First-principles data

formula  space group  system  method  remark  computed band-gap energy [eV]
palladium silver fluoride (PdAg2F5)  C2/c  (110) surface, 9.6 Å film  DFT-PBEsol  -  0.2
In2VO5  Cmcm  (001) surface, 5.1 Å film  DFT-HSE06  doubtful  1.3
Mg-Sc-Rh-Zn compound MgScRhZn  F-43m  (110) surface, 6.8 Å film  DFT-r2SCAN  -  0.0
manganese nickel selenide (MnNiSe3)  R-3  (0001) surface, 10.5 Å film  PBEsol+DMFT  -  0.0
In2AlGa5Sb2As6  Fmm2  -  DFT-HSE06  -  0.7
SrAuBi2  -  (100) film, about 7 Å thick (on the ordered crystal's own axes), with Eu for the outermost Sr  DFT-PBEsol  -  0.0
Mg-Mo-Ir compound MgMo4Ir5  P4/mmm  (110) surface, 5.9 Å film  HSE03  -  0.0
La-Y-Al compound LaY5Al4  P4/mmm  (110) surface, 7.5 Å film  DFT-r2SCAN  -  0.0
Mg-La-Pd compound MgLaPd  P-62m  (10-10) surface, 13.2 Å film  DFT-PBEsol  -  0.0
nickel bismuth oxide (NiBiO4)  I41md  -  DFT-HSE06  doubtful  1.0
CoNi2Zn  I4/mmm  (100) surface, 7.1 Å film  DFT-PBEsol  -  0.0
Ca-Ni-Ga compound CaNi2Ga2  -  (100) film, about 8 Å thick  vdW-DF3-opt2  -  0.0
lanthanum ruthenium silicide (LaRuSi2)  P21/m  (010) surface, 4.1 Å film  DFT-HSE06  -  0.0
magnesium copper phosphide (MgCu4P2)  P42/mnm  (001) surface, 5.6 Å film  DFT-HSE06  -  0.0
Ag-Zn compound AgZn2  P63/mmc  -  vdW-DF2  -  0.0
Ti-Ru-Ni-Al compound Ti2Ru3Ni2Al3  P4mm  (110) surface, 6.4 Å film  r2SCAN+rVV10  -  0.0